We ran r2SCAN meta-GGA on CuV2Zn [Pmma, No. 51] and found that its states at the Fermi level per eV per atom of its element (V 3d) is 0.76, its states at the Fermi level per eV per atom of its element (Cu 3d) is 0.094 and its states at the Fermi level per eV per atom of its element (Zn 3d) is 0.013.
When La5NSn3 [C2/m, No. 12] is calculated with r2SCAN meta-GGA, the mean Bader charge (La) is 1.43 e, the mean Bader charge (Sn) is -1.78 e and the mean Bader charge (N) is -1.80 e.
When Ca3Ga3Pd [C2/m, No. 12] is calculated with r2SCAN meta-GGA, the energy of formation is -0.62 eV/atom.
When IrMg4Zn [I4/mcm, No. 140] is calculated with r2SCAN meta-GGA, the reflectance (450 nm) is 54 %, the reflectance (550 nm) is 63 %, the reflectance (633 nm) is 71 % and the reflectance (650 nm) is 71 %.